LAK on r²SCAN geometries gives an O atom (neighbours Zn at 1.82 Å (which has 3 O), Ga at 1.88 Å (4 O), Zn at 1.90 Å (4 O); 2.99 Å from the defect) at an O vacancy (charge 0; the missing O was bonded to 2 Ga and 1 Zn; nearest metals Ga at 1.6 Å, Ga at 1.7 Å, Zn at 2.6 Å, Ga at 3.3 Å and Zn at 3.5 Å) in low-density amorphous InGaZnO₄ (5.24 g/cm³) (remark: such values missed their lab check; a learned potential made the glass) a ¹⁷O quadrupole coupling constant (C_Q) of 5.33 MHz and a ηQ of 0.34.